ordered AlSe0.5S0.5, 2D sheet, isotropic in-plane strain of -0.75% by PBE+D3 => elastic strain energy 1.096 meV atom⁻¹, mean in-plane 2D stress (positive = tensile) -0.767 N/m
LiAsF6 (R-3, no. 148), +2.25% shear deformation between [11-20] and [1-100] by DFT-PBEsol => elastic strain energy 0.330 meV atom⁻¹, tangential stress 0.402 GPa
zinc-blende GaSb (F-43m) by RPBE => V/N 31.6 A^3/atom
Ga2CaSi2O8 (P-3c1, no. 165) by vdW-DF-cx => effective mass of electrons 0.45 m0